{"formula": "Na5InO4", "sg": "P2/m", "xc": "PBEsol", "ΔHf [eV/atom]": -1.3}
{"formula": "RuAgBi2O6", "sg": "R3, rhombohedral", "xc": "AM05", "atomic volume [Å³ per atom]": 14}